Calculations on the (100) surface of InNi3As (No. 57) with the study of adsorption in the RPA (on RPBE's orbitals and structures) yield a RPA site-preference energy of CO (top minus best other site) of -0.22 eV.

With the study of adsorption in the RPA (on RPBE's orbitals and structures), we obtain for the (110) surface of Pd4SrNaSi4 (No. 65) a RPA site-preference energy of CO (top minus best other site) of -0.08 eV.

With the study of adsorption in the RPA (on RPBE's orbitals and structures), we obtain for the (001) surface of Ga4NbZr (No. 12) (sites: 2) a RPA site-preference energy of CO (top minus best other site) of -0.49 eV.

Calculations on the (010) surface of GaCrB (No. 63) (sites: 2) with the study of adsorption in the RPA (on RPBE's orbitals and structures) yield a RPA site-preference energy of CO (top minus best other site) of 0.16 eV.

Calculations on the (11-20) surface of Ga2Rh3Ti (No. 164) (sites: 2) with the study of adsorption in the RPA (on RPBE's orbitals and structures) yield a RPA site-preference energy of CO (top minus best other site) of -0.32 eV.

Calculations on the (001) surface of Ru3PtAl4 (Pmmm) with the study of adsorption in the RPA (on RPBE's orbitals and structures) yield a RPA site-preference energy of CO (top minus best other site) of -0.51 eV.

Calculations on the (111) surface of face-centered cubic Rh with the study of adsorption in the RPA (on RPBE's orbitals and structures) yield a RPA site-preference energy of CO (top minus best other site) of -0.14 eV.

With the study of adsorption in the RPA (on RPBE's orbitals and structures), we obtain for the (0001) surface of InNi3GeS2 (No. 166) (sites: 2) a RPA site-preference energy of CO (top minus best other site) of -0.01 eV.

Calculations on the (111) surface of GaRu2Ge (No. 123) (sites: 2) with the study of adsorption in the RPA (on RPBE's orbitals and structures) yield a RPA site-preference energy of CO (top minus best other site) of -0.57 eV.

With the study of adsorption in the RPA (on RPBE's orbitals and structures), we obtain for the (011) surface of MnP-type IrSi (Pnma) (sites: 2) a RPA site-preference energy of CO (top minus best other site) of -0.25 eV.

Calculations on the (0001) surface of Ti4Ga2N3 (No. 166) (sites: 2) with the study of adsorption in the RPA (on RPBE's orbitals and structures) yield a RPA site-preference energy of CO (top minus best other site) of -0.01 eV.

Calculations on the (001) surface of Be2Pd3Li2 (No. 139) (sites: 2) with the study of adsorption in the RPA (on RPBE's orbitals and structures) yield a RPA site-preference energy of CO (top minus best other site) of -0.06 eV.

With the study of adsorption in the RPA (on RPBE's orbitals and structures), we obtain for the (0001) surface of Cu5Pt3 (No. 194) (sites: 2) a RPA site-preference energy of CO (top minus best other site) of 0.27 eV.

Calculations on the (110) surface of B2 GaNi (No. 221) (sites: 2) with the study of adsorption in the RPA (on RPBE's orbitals and structures) yield a RPA site-preference energy of CO (top minus best other site) of -0.27 eV.

Calculations on the (110) surface of B2 ScRh (Pm-3m) (sites: 2) with the study of adsorption in the RPA (on RPBE's orbitals and structures) yield a RPA site-preference energy of CO (top minus best other site) of -0.21 eV.

With the study of adsorption in the RPA (on RPBE's orbitals and structures), we obtain for the (010) surface of Ga6MoTi (No. 63) a RPA site-preference energy of CO (top minus best other site) of -0.35 eV.

With the study of adsorption in the RPA (on RPBE's orbitals and structures), we obtain for the (0001) surface of Ga2Ti3N2 (No. 164) (sites: 2) a RPA site-preference energy of CO (top minus best other site) of -0.09 eV.

Calculations on the (112) surface of ThPd2Ge2 (I4/mmm) (sites: 2) with the study of adsorption in the RPA (on RPBE's orbitals and structures) yield a RPA site-preference energy of CO (top minus best other site) of -0.01 eV.

Calculations on the (010) surface of AlRh4NbMg4 (No. 65) (sites: 2) with the study of adsorption in the RPA (on RPBE's orbitals and structures) yield a RPA site-preference energy of CO (top minus best other site) of 0.13 eV.

With the study of adsorption in the RPA (on RPBE's orbitals and structures), we obtain for the (010) surface of Al2Rh3Ti (No. 71) a RPA site-preference energy of CO (top minus best other site) of -0.12 eV.

Calculations on the (0001) surface of Ru3Ga (P63/mmc) with the study of adsorption in the RPA (on RPBE's orbitals and structures) yield a RPA site-preference energy of CO (top minus best other site) of 0.21 eV.

Calculations on the (001) surface of PdRu (No. 129) with the study of adsorption in the RPA (on RPBE's orbitals and structures) yield a RPA site-preference energy of CO (top minus best other site) of 0.15 eV and an E(top) − E(best other site) for H in the RPA of 0.72 eV.

Calculations on the (0001) surface of GaPt2Ge2 (No. 194) (sites: 2) with the study of adsorption in the RPA (on RPBE's orbitals and structures) yield a RPA site-preference energy of CO (top minus best other site) of 0.35 eV.

Calculations on the (001) surface of MgPdAl (Pnma) (sites: 2) with the study of adsorption in the RPA (on RPBE's orbitals and structures) yield a RPA site-preference energy of CO (top minus best other site) of -0.12 eV.